Simulation summary

* Ba3CaBiTe2Br (space group Immm): PET-OMat-S (machine-learned potential) (remark: doubtful: the cell and its end members may not have kept one structure) energy of mixing from Ba4BiTe2Br and Ca4BiTe2Br in the I4/mmm structure 34.53 meV/atom